Computed values

[optB88-vdW] Nb2AlC MAX phase [P63/mmc], Ni substituting for Al, 1 in 8 (remark: doubtful: it includes the strain energy of another functional's geometry): substitutional energy = 1.5 eV
[HISS] CoPdNi [No. 12], (100) surface, 21.3 Å film: workfunction = 4.4 eV
[DFT-HSE06] Sc4ZnC2Bi [No. 187], (11-20) surface, 6.7 Å film: workfunction = 3.0 eV
[DFT (LDA)] Ca4Ir4Ga2SiGe [I4mm]: calculated E_gap = 0.0 eV